Computed values

initially bare Nb(110), after adsorbing 9.8 O per nm², removal of one surface atom as NbO2(g), 0.92 nm² cell by RPBE//r2SCAN+rVV10 (remark: not checked against measurements; an upper bound) → lowest-energy removal cost among the sites examined, any ligands taken off the surface 5.49 eV
Al(CH3CH(CH2)CH3)F surface species on RuAl(110) whose outermost layer consists of Al and Ru atoms by rev-vdW-DF2 → net QTAIM charge on the adsorbate 0.64 e, ΔΦ upon adsorption (1 adsorbate per 1.01 nm²) -0.12 eV, highest adsorbate normal-mode frequency (harmonic approximation) 3020 cm⁻¹
hydroxylated m-HfO2(-111) with 2.3 terminal and 2.3 bridging OH per nm², reaction OH* + N2H4 → NHNH2* + H2O (surface group's replacement), calculated in a cell of 1.31 square nanometers by transition-state theory on rev-vdW-DF2//r2SCAN+rVV10 (remark: not checked against measurements; the barrier may be largely the molecule's release from another site; the products lie above the transition state) → log10 of the first-order rate constant in s⁻¹ for barrier crossing from the adsorbed state at 100 °C 1.8, log10 of the first-order rate constant in s⁻¹ for barrier crossing from the adsorbed state at 200 °C 4.1, log10 of the first-order rate constant in s⁻¹ for barrier crossing from the adsorbed state at 300 °C 5.5, log10 of the first-order rate constant in s⁻¹ for barrier crossing from the adsorbed state at 400 °C 6.5
clean (111) surface of Al, reaction SiH4 → SiH3* + H* (dissociative adsorption), cell cross-section 1.10 nm² parallel to the surface by rev-vdW-DF2//r2SCAN+rVV10 (remark: not checked against measurements) → E_ads of the unreacted molecule (negative = bound) -0.20 eV, energy of the product relative to the separated reactants 0.11 eV
a single Ag adatom on Cu(110) under 3% of biaxial compression by RPBE (remark: the same calculation in r2SCAN+rVV10 missed its lab check on metal adatoms) → adsorption energy relative to the free atom (negative = bound) -2.055 eV
reaction Ni(tmeda)Cl* + Al(CH3)2Cl2* → Ni(tmeda)(CH3)Cl* + Al(CH3)Cl2* on Al-terminated NiAl(100), tmeda: tetramethylethylenediamine by rev-vdW-DF2 → breaking Al-C bond distance at the TS 2.53 Å, d(Ni–C) at the transition state for the incipient bond 2.54 Å, transition-state imaginary-mode wavenumber with immobile slab atoms, sign dropped 129 cm⁻¹, transition-state net Bader charge of the adsorbate -2.80 e, ZPE(TS) − ZPE(reactant state) -0.03 eV
cobalt interstitial in amorphous Y2O3, charge state 0, averaged over the lowest-energy site in each cell by r2SCAN+rVV10 on r2SCAN geometries (remark: not checked against measurements; a learned potential made the glass; the glass settled further in some cells) → solution energy referenced to bulk Co 1.66 eV, formation energy with μ_Co set to the energy of an isolated Co atom -3.23 eV
OH-terminated α-cristobalite SiO2(101), 4.9 single SiOH/nm², reaction O-Sb(NMe2)2* + H → O-Sb(NMe2)(NMeCH2)* + H2 (hydrogen abstraction by a radical; following O-H* + Sb(NMe2)3 → O-Sb(NMe2)2* + HNMe2; the grafted Sb is bonded to one O of the surface), cell cross-section 1.63 nm² parallel to the surface by transition-state theory on ωB97M-V//r2SCAN+rVV10 (remark: not checked against measurements) → log10 of the reaction rate per free site in s⁻¹ from the gas at 1 Torr and 100 °C 2.7, log10 of the reaction rate per free site in s⁻¹ from the gas at 1 Torr and 200 °C 3.2, log10 of the reaction rate per free site in s⁻¹ from the gas at 1 Torr and 300 °C 3.6, log10 of the reaction rate per free site in s⁻¹ from the gas at 1 Torr and 400 °C 3.8